When a Zn atom (with a share of the trapped electrons; neighbours O at 2.08, 2.09 and 2.12 Å; nearest metal Ga at 2.38 Å; 4.52 Å from the defect) at interstitial H (charge -1; as a hydroxyl; nearest metals Zn at 2.5 Å, Ga at 2.7 Å, Ga at 2.8 Å, Zn at 2.8 Å and In at 2.9 Å) in InGaZnO₄ (amorphous, quench rate = 3 K/ps) is calculated with LAK ΔSCF on r²SCAN geometries (remark: not checked against measurements; a learned potential made the glass; metals trap two of the electrons, and in HSE06 such forms are almost never as stable as charge +1; without the cell's charged background, about 0.2 eV higher per unit of positive charge), the core-level Zn 2p binding-energy shift (relative to its element's mean in the defect-free film) is 0.06 eV. We ran HSE06 ΔSCF on r²SCAN geometries on a Zn atom (neighbours O at 1.93, 1.94, 1.96 and 2.11 Å; nearest metal Ga at 2.89 Å) in amorphous In-Ga-Zn oxide (In:Ga:Zn = 1:1:2) (defect-free, quenched sample 4) (remark: not checked against measurements; a learned potential made the glass) and found that its core-level Zn 2p binding-energy shift (relative to its element's mean in the defect-free film) is -0.38 eV. When a metal with a share of the trapped electrons at an O vacancy (charge 0) in a-In-Zn-O (cation ratio In:Zn = 1:3) is calculated with HSE06 ΔSCF on r²SCAN geometries (remark: not checked against measurements; a learned potential made the glass; some sites may ionize in a larger cell; some sites aren't minima in HSE06; some sites include a lasting rearrangement of the glass), the core-level Zn 2p binding-energy shift (relative to its element's mean in the defect-free film, mean over 8 sites where that is Zn) is -0.07 eV, the core-level Zn 2p binding-energy shift (relative to its element's mean in the defect-free film, lowest of 8 sites where that is Zn) is -0.26 eV, the core-level Zn 2p binding-energy shift (relative to its element's mean in the defect-free film, highest of 8 sites where that is Zn) is 0.16 eV and the scatter (1σ) of the core-level Zn 2p binding-energy shift (over 8 sites where that is Zn) is 0.15 eV. When a Zn atom (bonded to 4 O at 1.95 to 2.06 Å; 3.2 Å from the defect's centre; 1.8 Å into the amorphous InGaZn4O7 from the interface) at an O vacancy with added 2 H (charge +4; 1.2 Å into the amorphous InGaZn4O7 from the interface) in a stack of amorphous HfO₂/amorphous InGaZn₄O₇ heterostructure is calculated with HSE06 ΔSCF (remark: atoms' shifts narrowly missed their lab check; one small model of the interface; includes a wider rearrangement of the stack; the passivant doesn't stay bonded at the defect), the core-level Zn 2p binding-energy shift (relative to the mean line inside the amorphous InGaZn4O7 without the defect) is 0.42 eV. We ran HSE06 ΔSCF on r²SCAN geometries on a Zn atom (neighbours O at 1.92, 2.05 and 2.05 Å; H at 1.66 Å; nearest metal Zn at 2.72 Å; 1.66 Å from the defect) at an O vacancy holding one H (charge -1; as H on metal; the missing O was bonded to 1 In and 3 Zn; nearest metals Zn at 1.8 Å, Zn at 2.2 Å, In at 2.3 Å, Zn at 2.5 Å and Zn at 3.1 Å) in a-In-Zn-O (cation ratio In:Zn = 1:5) (remark: not checked against measurements; a learned potential made the glass; it may ionize in a larger cell; metals trap two of the electrons, and in HSE06 such forms are almost never as stable as charge +1; without the cell's charged background, about 0.2 eV higher per unit of positive charge) and found that its core-level Zn 2p binding-energy shift (relative to its element's mean in the defect-free film) is 0.41 eV. We ran LAK ΔSCF on r²SCAN geometries on a Zn atom (with a share of the trapped electrons; neighbours O at 1.95, 2.06 and 2.08 Å; nearest metal Zn at 2.41 Å; 2.5 Å from the defect) at interstitial H (charge -1; as a hydroxyl; nearest metals Ga at 2.5 Å, Ga at 2.5 Å, Zn at 2.5 Å, Zn at 2.6 Å and Zn at 2.8 Å) in amorphous Ga-Zn oxide (Ga:Zn = 1:1) (remark: not checked against measurements; a learned potential made the glass; metals trap two of the electrons, and in HSE06 such forms are almost never as stable as charge +1; without the cell's charged background, about 0.2 eV higher per unit of positive charge) and found that its core-level Zn 2p binding-energy shift (relative to its element's mean in the defect-free film) is -0.65 eV. We ran HSE06 ΔSCF on a Zn atom (bonded to 3 O at 1.91 to 2.01 Å and 1 N at 2.07 Å; bonded to the added N; 1.4 Å into the amorphous In3GaZn2O8 from the interface) at N on O's site with added H (charge 0; 2.4 Å into the amorphous In3GaZn2O8 from the interface) in a stack of amorphous HfO₂/amorphous In₃GaZn₂O₈ heterostructure (remark: atoms' shifts narrowly missed their lab check; one small model of the interface; a lower structure may be missing) and found that its core-level Zn 2p binding-energy shift (relative to the same atom without the defect) is 0.15 eV. When a Zn atom (bonded to 4 O at 1.92 to 2.02 Å; 2.5 Å from the defect's centre; 0.4 Å into the amorphous In3GaZn2O8 from the interface) at an O vacancy with added NH (charge +3; spin moment 1 μB; 1.0 Å into the amorphous In3GaZn2O8 from the interface) in a stack of amorphous Al₂O₃/amorphous In₃GaZn₂O₈ heterostructure is calculated with HSE06 ΔSCF (remark: atoms' shifts narrowly missed their lab check; one small model of the interface; the mean of any spin-split line; includes a wider rearrangement of the stack; atoms move off their sites), the core-level Zn 2p binding-energy shift (relative to the mean line inside the amorphous In3GaZn2O8 without the defect) is 1.35 eV. We ran LAK ΔSCF on r²SCAN geometries on a Zn atom (neighbours O at 1.98, 1.98, 2.00 and 2.04 Å; nearest metal Zn at 2.85 Å) in a-In-Zn-O (cation ratio In:Zn = 1:1) (defect-free, melt-quenched sample 3) (remark: not checked against measurements; a learned potential made the glass) and found that its core-level Zn 2p binding-energy shift (relative to its element's mean in the defect-free film) is -0.03 eV. When a random atom in amorphous 5:1:3 indium-gallium-zinc oxide (defect-free) is calculated with LAK ΔSCF on r²SCAN geometries (remark: not checked against measurements; a learned potential made the glass), the core-level Zn 2p binding-energy shift (relative to its element's mean in the defect-free film, mean over 8 sites) is -0.07 eV, the core-level Zn 2p binding-energy shift (relative to its element's mean in the defect-free film, lowest of 8 sites) is -0.39 eV, the core-level Zn 2p binding-energy shift (relative to its element's mean in the defect-free film, highest of 8 sites) is 0.58 eV and the scatter (1σ) of the core-level Zn 2p binding-energy shift (over 8 sites) is 0.31 eV. When a Zn atom (neighbours O at 1.95, 1.96 and 1.98 Å; H at 1.70 Å; nearest metal Zn at 2.86 Å; 1.7 Å from the defect) at an O vacancy holding one H (charge +1; as H on metal; the missing O was bonded to 4 Zn; nearest metals Zn at 1.9 Å, Zn at 2.1 Å, Zn at 2.4 Å, Zn at 2.8 Å and Zn at 2.9 Å) in amorphous 1:1:4 indium-gallium-zinc oxide is calculated with r²SCAN ΔSCF (remark: not checked against measurements; a learned potential made the glass; without the cell's charged background, about 0.2 eV higher per unit of positive charge), the core-level Zn 2p binding-energy shift (relative to its element's mean in the defect-free film) is 0.14 eV. When a Zn atom (neighbours O at 1.95, 1.96, 1.97 and 2.07 Å; nearest metal Zn at 2.93 Å; 2.36 Å from the defect) at an O vacancy (charge +2; the missing O was bonded to 2 In and 2 Zn; nearest metals In at 2.2 Å, Zn at 2.3 Å, Zn at 2.4 Å, In at 2.5 Å and In at 3.4 Å) in amorphous 4:2:3 indium-gallium-zinc oxide is calculated with HSE06 ΔSCF on r²SCAN geometries (remark: not checked against measurements; a learned potential made the glass; without the cell's charged background, about 0.2 eV higher per unit of positive charge), the core-level Zn 2p binding-energy shift (relative to its element's mean in the defect-free film) is 0.34 eV. When a Zn atom (bonded to 4 O at 1.90 to 2.05 Å; 2.4 Å from the defect's centre; 3.8 Å into the amorphous InGaZnO4 from the interface) at interstitial H (charge +1; 6.0 Å into the amorphous InGaZnO4 from the interface) in a stack of amorphous SiO₂/amorphous InGaZnO₄ heterostructure is calculated with PBEsol ΔSCF on HSE06 geometries (remark: atoms' shifts narrowly missed their lab check; one small model of the interface), the core-level Zn 2p binding-energy shift (relative to the mean line inside the amorphous InGaZnO4 without the defect) is 0.36 eV, the initial-state part of the Zn 2p shift (relative to the mean line inside the amorphous InGaZnO4 without the defect) is 0.39 eV and the final-state (screening) part of the Zn 2p shift (relative to the mean line inside the amorphous InGaZnO4 without the defect) is -0.03 eV. We ran HSE06 ΔSCF on r²SCAN geometries on a Zn atom (with a share of the trapped electrons; neighbours O at 1.94, 1.99 and 2.17 Å; nearest metal In at 2.54 Å; 3.84 Å from the defect) at interstitial H (charge -1; as a hydroxyl; nearest metals Zn at 2.4 Å, In at 2.5 Å, Zn at 2.7 Å, Zn at 2.7 Å and In at 2.9 Å) in amorphous 2:1:2 indium-gallium-zinc oxide (remark: not checked against measurements; a learned potential made the glass; metals trap two of the electrons, and in HSE06 such forms are almost never as stable as charge +1; includes a lasting rearrangement of the glass; without the cell's charged background, about 0.2 eV higher per unit of positive charge) and found that its core-level Zn 2p binding-energy shift (relative to its element's mean in the defect-free film) is -0.12 eV. We ran LAK ΔSCF on r²SCAN geometries on a Zn atom (with a share of the trapped electrons; neighbours O at 2.03, 2.03 and 2.05 Å; nearest metal Zn at 2.49 Å; 2.82 Å from the defect) at an O vacancy holding one H (charge -1; as H on metal; the missing O was bonded to 1 In and 2 Zn; nearest metals Zn at 1.8 Å, In at 2.1 Å, Zn at 2.8 Å, Zn at 2.8 Å and Zn at 3.0 Å) in amorphous In-Ga-Zn oxide (In:Ga:Zn = 1:3:6) (remark: not checked against measurements; a learned potential made the glass; it may ionize in a larger cell; metals trap two of the electrons, and in HSE06 such forms are almost never as stable as charge +1; without the cell's charged background, about 0.2 eV higher per unit of positive charge) and found that its core-level Zn 2p binding-energy shift (relative to its element's mean in the defect-free film) is -0.27 eV.